First-principles data

According to HSE06, the Ti-H pair (Ti(Mg)–H(i)) in magnesia (MgO) (Fm-3m) has a pairing energy (Ti(Mg)²⁺ + H(i)⁺ ⇌ (Ti(Mg)–H(i))³⁺, energy released on pairing) of -0.71 eV, a pairing energy (Ti(Mg)⁺ + H(i)⁺ ⇌ (Ti(Mg)–H(i))²⁺, energy released on pairing) of -0.34 eV, a pairing energy (Ti(Mg)⁰ + H(i)⁺ ⇌ (Ti(Mg)–H(i))⁺, energy released on pairing) of 0.91 eV, a pairing energy (Ti(Mg)⁺ + H(i)⁻ ⇌ (Ti(Mg)–H(i))⁰, energy released on pairing) of 1.59 eV and a pairing energy (Ti(Mg)⁰ + H(i)⁻ ⇌ (Ti(Mg)–H(i))⁻, energy released on pairing) of 0.96 eV.
At the r²SCAN level, a vacancy of C next to interstitial H in C (Fd-3m) (remark: v_C–H_i(-3) may not be converged) shows a pairing energy (V(C)²⁻ + H(i)⁻ ⇌ (V(C)–H(i))³⁻, energy released on pairing) of 4.75 eV.
According to HSE06, the In-La pair (In(Hf)–La(Hf)) in monoclinic hafnium dioxide (remark: the host may rearrange around In_Hf–La_Hf(+1); a lower state of In_Hf–La_Hf(+1) may be missing; the host may rearrange around In_Hf(+1)) has a pairing energy (In(Hf)⁺ + La(Hf)⁰ ⇌ (In(Hf)–La(Hf))⁺, energy released on pairing) of 1.13 eV.
According to r²SCAN, C on O's site next to S on O's site in β-Ga2O3 (C2/m) has a pairing energy (C(O)⁰ + S(O)⁰ ⇌ (C(O)–S(O))⁰, energy released on pairing) of 1.32 eV.
At the HSE06 level, the vacancy-H pair (V(O)–H(i)) in sapphire (aluminium oxide) shows a pairing energy (Fermi energy at the valence band edge, energy released on pairing) of -0.06 eV, a pairing energy (Fermi energy at the conduction band edge, energy released on pairing) of 0.63 eV and a pairing energy (neutral defects, energy released on pairing) of 2.49 eV.
According to PBE0, the C-Ge pair (C(O)–Ge(In)) in c-indium sesquioxide has a pairing energy (C(O)²⁺ + Ge(In)⁺ ⇌ (C(O)–Ge(In))³⁺, energy released on pairing) of 1.02 eV.
At the HSE06 level, the Mg-Mg pair (Mg(Zr)–Mg(Zr)) in monoclinic zirconium oxide (P2_1/c) (remark: the host may rearrange around Mg_Zr–Mg_Zr(0); the host may rearrange around Mg_Zr(+2)) shows a pairing energy (Fermi level at the host's own trapped hole's level, energy released on pairing) of 0.06 eV.
At the PBE0 level, the C-C pair (C(N)–C(N)) in hexagonal boron nitride shows a pairing energy (C(N)⁰ + C(N)⁺ ⇌ (C(N)–C(N))⁺, energy released on pairing) of 0.10 eV, a pairing energy (C(N)⁰ + C(N)⁰ ⇌ (C(N)–C(N))⁰, energy released on pairing) of -0.15 eV, a pairing energy (C(N)⁻ + C(N)⁰ ⇌ (C(N)–C(N))⁻, energy released on pairing) of 0.15 eV and a pairing energy (C(N)⁻ + C(N)⁻ ⇌ (C(N)–C(N))²⁻, energy released on pairing) of -1.23 eV.
According to HSE06, Te on Sb's site next to a vacancy of Sb in zinc-blende GaSb (F-43m) (remark: Te_Sb–v_Sb can rearrange into a lower defect; v_Sb(-1) can rearrange into a lower defect; v_Sb can rearrange into a lower defect) has a pairing energy (Fermi energy at the conduction band edge, energy released on pairing) of 0.75 eV.
According to r²SCAN, F on O's site next to a vacancy of O in ZrSiO4 (I41/amd) (remark: the host may rearrange around F_O(-1)) has a pairing energy (F(O)⁻ + V(O)⁰ ⇌ (F(O)–V(O))⁻, energy released on pairing) of 0.46 eV and a pairing energy (F(O)⁻ + V(O)⁻ ⇌ (F(O)–V(O))²⁻, energy released on pairing) of 0.60 eV.
According to HSE06, the P-vacancy pair (P(Si)–V(Si)) in hafnon (hafnium orthosilicate) (remark: P_Si–v_Si can rearrange into a lower defect; v_Si can rearrange into a lower defect) has a pairing energy (P(Si)⁺ + V(Si)⁻ ⇌ (P(Si)–V(Si))⁰, energy released on pairing) of 0.35 eV.
According to r²SCAN, Al on Zr's site next to Ta on Hf's site in HfZrO4 (Pc) (an ordered alloy) (remark: some electrons of Al_Zr–Ta_Hf(-3) may be the host's own) has a pairing energy (Al(Zr)⁻ + Ta(Hf)²⁻ ⇌ (Al(Zr)–Ta(Hf))³⁻, energy released on pairing) of -0.01 eV.